Computed values

| compound | system | method | remark | segregation energy relative to a substitutional site in bulk Mo (negative = favorable segregation) [eV] |
|---|---|---|---|---|
| Fe at the Σ19 symmetric tilt grain boundary of bcc Mo with boundary plane (116) and tilt axis [1-10] | substituted for the most compressed Mo atom, one solute atom per 0.61 nm² of grain boundary | r2SCAN meta-GGA | this method missed its lab check | -1.01 |